| Compound | Symmetry | System | Theory | Remark | Hole mass in HSE06, in the heaviest direction [mₑ] |
|---|---|---|---|---|---|
| AgGaSi3H2Cl3 | P-1 | - | DFT-HSE06 | or more | 50 |
| Ag₂Al₄AsPS₄ | Pmc2₁ | carriers: holes | DFT-HSE06 | or more | 50 |
| SrMgSbCl | R3̄m | - | DFT-HSE06 | or more | 50 |